First-principles data

According to PET-OMat-S (machine-learned potential), Sc$_4$InGaN$_2$ (space group P$\bar{6}$m2) has an enthalpy of formation of -1.2 eV atom⁻¹.
At the r2SCAN level, Na$_3$BaCa$_2$P$_2$Sb (space group Amm2) shows an enthalpy of formation of -0.9 eV atom⁻¹.